{"formula": "non-crystalline SiO2 carrying 4.1 Si-CH3 terminations per nm² of surface", "case": "Cl atom (in Cl3Hf; bonded to Hf; one of 3 alike) of reacted HfCl4 (split into Cl3Hf (on O) and Cl (on Si)), coverage 0.69 per nm²", "xc": "HSE06 ΔSCF on r2SCAN+rVV10 geometries", "remark": "not checked against measurements; one small patch, and a learned potential made the glass; other products may be lower", "Cl 2p3/2 BE shift (reference: Cl attached to Hf in HfCl4 vapor) [eV]": -1.40}
{"formula": "Ru(0001) (clean surface)", "case": "Cl atom (bonded to 3 Ru of the surface) of the adsorbed product of the step WCl5 → WCl4* + Cl*, coverage 0.99 per nm²", "xc": "r2SCAN ΔSCF on r2SCAN+rVV10 geometries", "remark": "not checked against measurements; the product may have lower forms", "Cl 2p3/2 XPS chemical shift referenced to Cl bonded to H in the free HCl molecule after addition of the adsorbate-free surface's work function [eV]": -3.50, "initial-state contribution to the Cl 2p3/2 core-level shift relative to Cl bonded to H in gas-phase HCl, with the work function of the adsorbate-free surface added [eV]": 1.01, "electronic relaxation part of the work-function-corrected chlorine 2p3/2 XPS shift vs. Cl attached to H in HCl vapour (Φ of the adsorbate-free surface added) [eV]": -4.51}